monoclinic Cd4AlVO8 (cadmium aluminum vanadium oxide) in P2/m, #10 | RPBE | cell volume per atom 12.4 Å^3/atom
InGaSSe, sheet | LDA | effective mass of electrons 0.19 m_0
hexagonal nickel monoboride (NiB) in P63/mmc, #194, lattice fixed to that of RhB | LAK | net spin moment 0.00 μ_B/atom
orthorhombic Sn4SSe2Te in Pmmm, #47 | LDA | arithmetic mean of the Voigt and Reuss shear moduli 28.32 GPa | Hill-averaged Young's modulus 73.12 GPa | Poisson's ratio ν_H in the Hill approximation 0.291 | aggregate compressional wave velocity V_P 3.906 km/s | isotropic aggregate V_S 2.120 km/s | θ_D from the mean sound velocity 237.4 K
SbCl3, sheet | LDA | CBM depth below vacuum 4.57 eV
monoclinic GeSiO4 in P21, #4 | GGA-PBE | cell volume per atom 15.9 Å^3/atom
IrCo3 in Cmmm, +3% biaxial strain in the (001) plane | GGA-PBEsol | lattice constant a 5.216 Å | cell length b 7.288 Å | lattice parameter c 2.520 Å | ρ_calc 12.79 g/cm3 | mean NN distance 2.520 Å | minimum first-shell distance around Ir 2.520 Å
CdI2-type hafnium diselenide | PBE+D3(BJ) | incompressibility 36 GPa
monoclinic MgSnGe2Sb4 in Cm, #8, uniaxially strained by +1.5% along [010] | r²SCAN | cell volume per atom 26.8 Å^3/atom
trigonal platinum ditelluride (PtTe2) in P-3m1, #164 | GGA-PBE | DOS near E_F (about ±0.2 eV) 0.420 states/eV per atom | Fermi-surface average of v_F 5.959 10⁵ m/s
HfSSe, sheet, +1.6% in-plane biaxial strain | GGA-PBEsol | total energy per atom referenced to zero strain 5.319 meV per atom | mean in-plane stress (σ_xx + σ_yy)/2 (negative in compression) 1.380 N/m
tetragonal Sn2STe in P4/mmm, #123 | GGA-PBE | ρ_calc 5.624 g/cm3 | mean NN distance 3.082 Å | lattice constant a 4.358 Å | lattice parameter c 6.173 Å | mean distance d_avg of the 6 nearest atoms from the Sn site 3.083 Å